We ran DFT (PBEsol) on a nanosheet of copper(II) fluoride and found that its ionization potential is 7.5 eV.
When a sheet of BiSbTe3 (-0.5% biaxial strain in its plane) is calculated with DFT (PBEsol), the ionization potential is 5.1 eV.
When a nanosheet of germanium monosulfide (-0.5% biaxial strain in its plane) is calculated with HSEsol, the ionization potential is 5.5 eV.
When a nanosheet of ordered CrICl0.5Br1.5 (+0.5% biaxial strain in its plane) is calculated with hybrid DFT (HSE06) (remark: doubtful), the ionization potential is 7.2 eV.